DFT results

r2SCAN+rVV10 gives K3Na2Hg3 in P63/mcm a magnetic moment of 0.00 μB per atom.
DFT-r2SCAN gives RbNaSiO₃ in P2₁, no. 4 a static dielectric constant of 7.6.
r2SCAN+rVV10 gives TaNbO4Br2 in P21/m an electron effective mass of 0.55 electron masses.
DFT-r2SCAN gives BaB2C6 in Cccm a magnetic moment of 0.00 μB per atom.
DD-r2SCANH with spin-orbit coupling gives RbMo₂SbO₈ in Cc, no. 9 an excess of the least direct gap over the band gap by DD-r2SCANH of 0.04 eV.
DFT-HSE06 gives Cs₃Ge₂Cl₇ in I4/mmm, no. 139 a calculated band gap of 1.82 eV.
a learned potential, quasi-harmonic to first order, on a structure that the potential relaxed and DFT didn't gives PrPd₂Hg₄Tl₃ in I4̄m2, no. 119 a mean linear thermal expansion at 300 K by a learned potential of 19.7 10⁻⁶/K, a mean Grüneisen parameter at 300 K by a learned potential of 2.38, a thermal pressure coefficient at 300 K by a learned potential of 4.21 MPa/K, a thermal expansion along a at 300 K by a learned potential of 18.9 10⁻⁶/K, a thermal expansion along b at 300 K by a learned potential of 18.9 10⁻⁶/K and a thermal expansion along c at 300 K by a learned potential of 21.3 10⁻⁶/K.
DFT-r2SCAN gives ordered NaBa₀.₅Sr₀.₅H₃ in R3, no. 146 a magnetic moment of 0.00 μB per atom.
r2SCAN, from the optical spectrum predicts that Heusler Ni₂ZnGe has a plasma energy of the free electrons of 6.96 eV.
r2SCAN, from the optical spectrum gives Sc₂Ni₂Sn in P4/mbm, no. 127 a plasma energy of the free electrons of 4.29 eV.
DFT-r2SCAN gives Tl₂SrO₂ in P3̄m1, no. 164 a formation energy of -1.62 eV per atom.
PBEsol, for the best-conducting or the mean polarisation gives Sc₂Sn₇ in I4̄m2, no. 119 (wavelength: 633, thickness: 10) an energy of the lowest plasmon for the best-conducting or the mean polarisation of 14.65 eV.
an independent-particle absorption spectrum (r2SCAN+rVV10, shifted to HSE06's gap) predicts that Cd₂WS₄Cl₂ in C222, no. 21 has a birefringence at 589 nm of 0.190, a refractive index at 589 nm of 2.53 and a calculated height of the onset of absorption above the band gap of 0.56 eV.
r2SCAN+D4 predicts that MoSeS (molybdenum sulfoselenide) in P6̄m2, no. 187 has a density-of-states mass of the electrons of 1.95 mₑ, an electrons' least distance to the next band, among the states near their edge of 0.92 eV, an electron mass in the lightest direction of 0.42 mₑ, an electrons' distance to the next band at their edge of 0.97 eV, a density-of-states mass of the holes of 0.85 mₑ and a holes' least distance to the next band, among the states near their edge of 0.38 eV.
DFT-r2SCAN gives YHg in Pm3̄m, no. 221 a magnetic moment of 0.00 μB per atom.
r2SCAN+rVV10 predicts that zinc-blende lithium iodide in F4̄3m, no. 216 has a lowest optical vibration at Γ of 272 cm⁻¹, a highest vibration at Γ, with the longitudinal shift of 338 cm⁻¹ and a mean frequency of the polar vibrations of 272 cm⁻¹.